Simulation summary

When Pd cluster with 6 atoms on Ru(0001) (most stable structure located, not reacted with the substrate) is calculated with r2SCAN+rVV10 (remark: this method missed its lab check; a larger cell may hold a lower, longer shape), the Eb/n relative to isolated adatoms (positive = attractive) is 0.36 eV, the energy cost of splitting off one atom as an isolated adatom is 0.60 eV, the Eb = (E_slab + n E_atom − E_cluster/slab)/n is 4.47 eV, the fragmentation energy into adsorbed clusters of 4 and 2 atoms is 0.89 eV and the fragmentation energy into adsorbed clusters of 3 and 3 atoms is 0.87 eV.